First-principles data

Crystal  Symmetry  Case  Functional  Remark  Result
Zr₂TeSe₃  Cm, monoclinic  -  HSE06 hybrid DFT  -  formation enthalpy -1.23 eV/atom
SnPSe3  Pc  Ge substituting for P (site 1 of 2), 1 in 8  HSE06 hybrid DFT  doubtful: this method may have relaxed the cell to another structure than the given one  substitution energy E_sub 0.86 eV
Zr₂VMnGe₂  P4̄m2, tetragonal  Cu replacing Mn, substituted fraction x = 1/4  r2SCAN meta-GGA  doubtful  lattice parameter along the a axis 3.781 angstrom; c-axis length 7.160 angstrom; mean dopant-site bond length (CN = 8) 2.661 angstrom; volume change per atom -0.343 %
K₂ZrTaO₆  Fm3̄m, cubic  -  r2SCAN meta-GGA  -  N(E) within ~0.4 eV of EF 0.476 states/eV per atom
chalcopyrite AgGaSe2  I-42d  Cu substituting for Ga, 1 in 8  HSE06 hybrid DFT  doubtful  substitution energy E_sub 2.74 eV
Rh₅AuIn₄  P4/mmm, tetragonal  neutral Rh antisite on the Au site, 40-site supercell  r2SCAN+SOC  -  N(E) within ~0.4 eV of EF 0.578 states/eV per atom
CsKSr2STe2  Cm  -  BEEF-vdW  doubtful: the cell and its end members may not have kept one structure  ΔE_mix vs. C2/m Cs₂Sr₂STe₂ and C2/m K₂Sr₂STe₂ 18.02 meV/atom
CrGe (chromium monogermanide)  -  slab model of the (101̄0) surface, thickness ~12 Å, Ga replacing the outermost Ge atoms  r2SCAN meta-GGA  -  N(E) within ~0.2 eV of EF 0.676 states/eV per atom
Hf6CuTe2  P-62m  (10-10) surface, 13.0 Å film  HSE06 hybrid DFT  -  theoretical E_gap 0.00 eV
Cd₃ZnS₃Te  P3m1, trigonal  -  Stillinger-Weber (force field)  -  minimum optical phonon frequency ω_min at the Γ point (imaginary modes negative) 47.68 1/cm
La3Ru  Pnma  Zr substituting for La (site 1 of 2), 8.33% Zr  AM05  -  N(E) within ~0.4 eV of EF 1.172 states/eV per atom
Hf₆Zr₂CN₇  Pmmm, orthorhombic  neutral Zr vacancy defect (next to 2 C and 4 N), 32-atom supercell, referenced to the pure elements  r2SCAN meta-GGA  -  ΔEf 3.45 eV
Sc₂AlInN₄  Pm, monoclinic  -  r2SCAN meta-GGA  -  formation enthalpy -1.35 eV/atom
Ag₂CrO₂  P3̄m1, trigonal  (101̄0)-oriented surface, 10.1 Å thick layer  HSE12s  -  maximum site-projected spin moment 2.631 Bohr magnetons
La6Al2O  Fm-3m  -  v2-sregTM  -  N(E) within ~0.4 eV of EF 1.086 states/eV per atom
Ru₄RhPt₃  P4mm, tetragonal  (1 1 0)-oriented surface, 5.7 Å thick layer  GGA-PBEsol  -  theoretical E_gap 0.00 eV
Hf₂ZrTiO₈  P4̄2m, tetragonal  neutral interstitial Hf, 24-atom supercell, referenced to the pure elements  GGA-PBEsol  -  ΔEf 2.44 eV
Hf₂Pt₂S₃Se₅  -  2D form  HISS  doubtful  electron affinity (EA) 4.67 eV
Mg₁₁YCu  C2/m, monoclinic  neutral Cu antisite on the Mg site (next to 1 Cu, 12 Mg and 1 Y), 52-atom supercell, referenced to the pure elements  PET-OMAD-S (machine-learned potential)  -  ΔEf 0.40 eV
MgZn2Te3  Cc  (010) surface, 13.2 Å film  GGA-PBEsol  -  ionization potential (IP) 5.33 eV
Ca2Cu4Si3P  P4mm  neutral Si vacancy (site 1 of 3), 30-atom cell, from the pure elements  WC  doubtful: it includes the strain energy of another functional's geometry  ΔEf 2.24 eV
LaYInGa  F4̄3m, cubic  (1 1 0)-oriented surface, 7.9 Å thick layer  r2SCAN meta-GGA  -  surface energy 0.96 J m⁻²
CoPdNi₅  I4mm, tetragonal  neutral Pd antisite on the Co site, 35-atom supercell, referenced to the pure elements  r2SCAN meta-GGA  -  ΔEf 0.07 eV
Mg₃LaAl₈  P3, trigonal  neutral Mg antisite on the Al site (site 2 of 4), 36-atom supercell, referenced to the pure elements  GGA-PBEsol  -  ΔEf 0.41 eV